Calculated properties

C4H10N2O4 [Pccn, No. 56], (010)-plane biaxial strain: +2%, cell clamped out of plane by HSE06+D3(BJ) → calculated minimum direct band gap 6.998 eV
C5H4N2O3S2 [P-1, No. 2], 4 GPa by r²SCAN+rVV10 → calculated minimum direct band gap 2.252 eV
AuBSe2 [I-42d, No. 122] by DFT-HSE06 → calculated minimum direct band gap 1.659 eV
CsNa2TaSe3O [Cm, No. 8], 1 GPa by evGW0@r²SCAN → calculated minimum direct band gap 4.800 eV